DFT results

formula  symmetry  theory  result
monoclinic CaY5N6  C2/m  r2SCAN  ε2 at 0.5 eV excluding the intraband (Drude) term 13; ε2 at 0.75 eV excluding the intraband (Drude) term 6.4; ε2 at 1 eV excluding the intraband (Drude) term 3.2; ε2 at 1.25 eV excluding the intraband (Drude) term 1.6; ε2 at 1.5 eV excluding the intraband (Drude) term 0.94; ε2 at 2 eV excluding the intraband (Drude) term 3.9
CsCl-type YPd  -  r2SCAN  ε2 at 3 eV excluding the intraband (Drude) term 5.3; ε2 at 5 eV excluding the intraband (Drude) term 10
orthorhombic TiPd4Pt3  Immm  r2SCAN  ε2 at 0.5 eV excluding the intraband (Drude) term 76; ε2 at 0.75 eV excluding the intraband (Drude) term 70; ε2 at 1 eV excluding the intraband (Drude) term 68; ε2 at 1.25 eV excluding the intraband (Drude) term 58; ε2 at 1.5 eV excluding the intraband (Drude) term 56; ε2 at 2 eV excluding the intraband (Drude) term 31
orthorhombic Pd8In2S  Immm  r2SCAN  ε2 at 3 eV excluding the intraband (Drude) term 11; ε2 at 5 eV excluding the intraband (Drude) term 5.7
Cu12ZnGe3  P4/mmm  r2SCAN  ε2 at 3 eV excluding the intraband (Drude) term 8.3; ε2 at 5 eV excluding the intraband (Drude) term 6.8
trigonal Ti3NbSn2C2  P3m1  r2SCAN  ε2 at 3 eV excluding the intraband (Drude) term 14; ε2 at 5 eV excluding the intraband (Drude) term 13
rhombohedral ScTaN2  R3m  r2SCAN  ε2 at 0.5 eV excluding the intraband (Drude) term 2.4; ε2 at 0.75 eV excluding the intraband (Drude) term 2.6; ε2 at 1 eV excluding the intraband (Drude) term 2.6; ε2 at 1.25 eV excluding the intraband (Drude) term 2.6; ε2 at 1.5 eV excluding the intraband (Drude) term 2.7; ε2 at 2 eV excluding the intraband (Drude) term 24
monoclinic BaMg3Al2  C2/m  r2SCAN  ε2 at 3 eV excluding the intraband (Drude) term 11; ε2 at 5 eV excluding the intraband (Drude) term 2.5
Mg2Pd3In  P-3m1  r2SCAN  ε2 at 3 eV excluding the intraband (Drude) term 5.6; ε2 at 5 eV excluding the intraband (Drude) term 4.9
tetragonal LiRh2Be2  P4/mbm  r2SCAN  ε2 at 3 eV excluding the intraband (Drude) term 14; ε2 at 5 eV excluding the intraband (Drude) term 5.3
Mg2Pd2Si3  C2/m  r2SCAN  ε2 at 3 eV excluding the intraband (Drude) term 15; ε2 at 5 eV excluding the intraband (Drude) term 6.9
orthorhombic Mg2ZrPd2  Cmmm  r2SCAN  ε2 at 3 eV excluding the intraband (Drude) term 10; ε2 at 5 eV excluding the intraband (Drude) term 6.1
cubic MgTiRhPd  F-43m  r2SCAN  ε2 at 3 eV excluding the intraband (Drude) term 14; ε2 at 5 eV excluding the intraband (Drude) term 7.3
tetragonal Sc2CoIr  P4/mmm  r2SCAN  ε2 at 0.5 eV excluding the intraband (Drude) term 30; ε2 at 0.75 eV excluding the intraband (Drude) term 44; ε2 at 1 eV excluding the intraband (Drude) term 50; ε2 at 1.25 eV excluding the intraband (Drude) term 29; ε2 at 1.5 eV excluding the intraband (Drude) term 16; ε2 at 2 eV excluding the intraband (Drude) term 15
V4C3  R-3m  r2SCAN  ε2 at 3 eV excluding the intraband (Drude) term 18; ε2 at 5 eV excluding the intraband (Drude) term 12
G-phase Zr6Ni7Al16  -  r2SCAN  ε2 at 0.5 eV excluding the intraband (Drude) term 41; ε2 at 0.75 eV excluding the intraband (Drude) term 30; ε2 at 1 eV excluding the intraband (Drude) term 20; ε2 at 1.25 eV excluding the intraband (Drude) term 27; ε2 at 1.5 eV excluding the intraband (Drude) term 29; ε2 at 2 eV excluding the intraband (Drude) term 26